Computed values

Calculations on the (10-10) surface of YCuPb (P63mc) (15.8 Å film) with r2SCAN+rVV10 (remark: doubtful: it includes the strain energy of another functional's geometry) yield a surface energy of 1.61 J/m².
With MS-B86bl, we obtain for a (10-10)-oriented Ga3RuCa2 surface (P63/mmc) (d_slab = 4.7 Å) (remark: doubtful: it includes the strain energy of another functional's geometry) a surface energy of 0.80 J/m².
With DFT-PBEsol, we obtain for a (110)-oriented AlPt2Hf2Sb surface (I-42d) (d_slab = 6.6 Å) a surface energy of 1.94 J/m².
With DFT-PBEsol, we obtain for a (010)-oriented CdCu2GeS3Te surface (Cm) (d_slab = 7.9 Å) a surface energy of 0.48 J/m².
Calculations on a (111)-oriented PdNa2H6 surface (Fm-3m) (d_slab = 8.3 Å) with HSE12s (remark: doubtful: it includes the strain energy of another functional's geometry) yield a surface energy of 0.17 J/m².
With DFT-PBEsol, we obtain for a (001)-oriented V surface (Pm-3n) (d_slab = 11.2 Å) a surface energy of 2.86 J/m². In experiments on V (bcc, Im-3m), the mean surface energy is 2.5 J/m².
With r2SCAN+rVV10, we obtain for the (100) surface of TiRuAgAl (I-4m2) (7.5 Å film) a surface energy of 1.88 J/m².
Calculations on a (100)-oriented Cu5Ru surface (C2/m) (d_slab = 7.7 Å) with PET-OMAD-S (machine-learned potential) yield a surface energy of 1.83 J/m².
With DFT-r2SCAN, we obtain for a (110)-oriented In4La5Sr surface (P4/mmm) (d_slab = 5.5 Å) a surface energy of 0.69 J/m².
With WC, we obtain for a (010)-oriented CdMg5S6 surface (C2/m) (d_slab = 11.1 Å) (remark: doubtful: it includes the strain energy of another functional's geometry) a surface energy of 1.04 J/m².
Calculations on a (101)-oriented PbAgSeF surface (P4/nmm) (d_slab = 11.2 Å) with DFT-HSE06 yield a surface energy of 0.39 J/m².
With DFT-PBEsol, we obtain for a (10-10)-oriented TaHfN2 surface (P-3m1) (d_slab = 5.2 Å) a surface energy of 1.86 J/m².
With optB86b-vdW, we obtain for a (100)-oriented Ru2SrSiP surface (I4mm) (d_slab = 4.1 Å) (remark: doubtful: it includes the strain energy of another functional's geometry) a surface energy of 1.93 J/m².
Calculations on a (100)-oriented Sn6Ru4Gd surface (I-42m) (d_slab = 10.2 Å) with DFT-HSE06 (remark: doubtful: it includes the strain energy of another functional's geometry) yield a surface energy of 1.68 J/m².
With DFT-r2SCAN, we obtain for a (110)-oriented Cu4Pt5Mo surface (P4/mmm) (d_slab = 5.8 Å) a surface energy of 2.19 J/m².
With DFT-HSE06, we obtain for a (001)-oriented WTa2O6 surface (P42/mnm) (d_slab = 4.2 Å) (remark: doubtful: it includes the strain energy of another functional's geometry) a surface energy of 2.07 J/m².
Calculations on a (010)-oriented Nb3HfC2N2 surface (Cm) (d_slab = 7.7 Å) with HISS (remark: doubtful: it includes the strain energy of another functional's geometry) yield a surface energy of 3.16 J/m².
With DFT-PBEsol, we obtain for a (11-20)-oriented Sc3C surface (R-3m) (d_slab = 6.5 Å) a surface energy of 1.57 J/m².
With EAM (force field), we obtain for a (11-20)-oriented Al4AgNi3 surface (R3m) (d_slab = 5.4 Å) a surface energy of 1.21 J/m².
Calculations on a (10-10)-oriented Sn3PtRu2Mg3 surface (P-62m) (d_slab = 12.9 Å) with DFT-PBEsol yield a surface energy of 1.20 J/m².
Calculations on a (10-10)-oriented Sn2In3RhSr3 surface (P-62m) (d_slab = 6.7 Å) with SevenNet-l3i5 (machine-learned potential) yield a surface energy of 0.42 J/m².
With HISS, we obtain for a (010)-oriented Cd2SSe surface (Pmmn) (d_slab = 11.0 Å) (remark: doubtful: it includes the strain energy of another functional's geometry) a surface energy of 0.32 J/m².
Calculations on the (110) surface of Zr3Ni2Si4 (C2/m) (10.8 Å film) with DFT-HSE06 (remark: doubtful: it includes the strain energy of another functional's geometry) yield a surface energy of 1.96 J/m².
With vdW-DF-cx, we obtain for the (100) surface of Ti3Zr2C2N3 (C2/m) (13.5 Å film) (remark: doubtful: it includes the strain energy of another functional's geometry) a surface energy of 4.08 J/m².
With DFT-PBEsol, we obtain for a (110)-oriented Tl3Na2Br5 surface (C2/m) (d_slab = 8.4 Å) a surface energy of 0.24 J/m².
With AM05, we obtain for a (11-20)-oriented Cu2NiPd surface (R-3m) (d_slab = 6.5 Å) (remark: doubtful: it includes the strain energy of another functional's geometry) a surface energy of 2.28 J/m².
Calculations on the (100) surface of Ta3WMo2 (Cmmm) (11.5 Å film) with DFT-r2SCAN yield a surface energy of 2.79 J/m².
With HSEsol, we obtain for a (101)-oriented AgLa3Mg2 surface (P4/mmm) (d_slab = 11.0 Å) (remark: doubtful: it includes the strain energy of another functional's geometry) a surface energy of 0.98 J/m².
With DFT-r2SCAN, we obtain for a (010)-oriented CuV5 surface (Cmmm) (d_slab = 18.0 Å) a surface energy of 3.13 J/m².
With PET-MAD-S 1.6 (machine-learned potential), we obtain for a (110)-oriented Ga3PAs2 surface (C2221) (d_slab = 15.9 Å) a surface energy of 1.19 J/m².
With DFT-PBEsol, we obtain for a (100)-oriented Ag2GeSSe2 surface (Cmc21) (d_slab = 18.2 Å) a surface energy of 0.13 J/m².
Calculations on a (11-20)-oriented Bi2Y3S surface (P-3m1) (d_slab = 8.4 Å) with SevenNet-0 (machine-learned potential) yield a surface energy of 0.73 J/m².